Formula; Space group; System; Functional; Result
Al2CoCu; P4/mmm; +0.8% uniaxial strain along [110]; GGA-PBEsol; lowest q = 0 optical phonon frequency ν_opt (minus sign if imaginary) 154.7 cm-1
Hg4S3Se; P3m1; -; Stillinger-Weber (force field); lowest q = 0 optical phonon frequency ν_opt (minus sign if imaginary) 35.08 cm-1
HgMgH3F; No. 38; -; GGA-PBEsol; lowest q = 0 optical phonon frequency ν_opt (minus sign if imaginary) -902.9 cm-1
FeSi-type RuSi; No. 198; -; GGA-PBE; lowest q = 0 optical phonon frequency ν_opt (minus sign if imaginary) 159.1 cm-1
Li2ClBr; R-3m; +2.25% shear strain between [1-100] and [0001]; GGA-PBE; "lowest q = 0 optical phonon frequency ν_opt (minus sign if imaginary) 79.94 cm-1; mean clamped-ion dielectric constant 3.198; polarization-averaged long-wavelength refractive index 1.788"
α-PbCsI3; -; -; CHGNet 0.3.0 (machine-learned potential); lowest q = 0 optical phonon frequency ν_opt (minus sign if imaginary) -53.57 cm-1
β-SnF2; -; -; GGA-PBEsol; "lowest q = 0 optical phonon frequency ν_opt (minus sign if imaginary) 44.14 cm-1; mean clamped-ion dielectric constant 3.715; polarization-averaged long-wavelength refractive index 1.927"
PtFe6Mn; No. 123; -; MACE-MPA-0 (machine-learned potential); lowest q = 0 optical phonon frequency ν_opt (minus sign if imaginary) 103.2 cm-1